Computed values

Within rVV10, LiH4PCO3 (No. 14) (+2.4% strain along [010], no Poisson relaxation) is found to have a total energy per atom referenced to zero strain of 0.861 meV/atom and a uniaxial stress (tension positive) of 1.101 GPa. Within SCAN+rVV10, Ag6Ni (No. 166) (remark: doubtful: it includes the strain energy of another functional's geometry) is found to have a ΔEf of 0.2 eV atom⁻¹. MgLaAu2Zn2 (C2/m) was studied in r²SCAN, where its a-axis lattice constant equals 7.769 Å, its unit-cell parameter b equals 4.486 Å, its lattice constant c equals 7.052 Å, its density ρ equals 9.295 g/cm³, its average nearest-neighbor distance ⟨dNN⟩ equals 2.764 Å and its lattice angle β of the conventional cell equals 90.07 degrees. Within r²SCAN, AgPd2Zn (No. 123) (relaxed from Cmmm) is found to have a mean atomic volume of 15 Å³/atom. Within HSE06, MgSe5Te2Zn6 (No. 160) (-0.8% (0001) biaxial strain) is found to have a calculated smallest valence-to-conduction band gap at the same k-point of 1.233 eV. Within PBEsol, C5Ge7Pb4 (No. 6) is found to have a mean atomic volume of 19 Å³/atom. Hf2LiO6Sc (No. 146) was studied in PBEsol, where its mean atomic volume equals 12 Å³/atom. Al3Pt2 (No. 164) (+2.4% strain along [0001], no Poisson relaxation) was studied in r²SCAN, where its calculated bandgap energy equals 0.0 eV.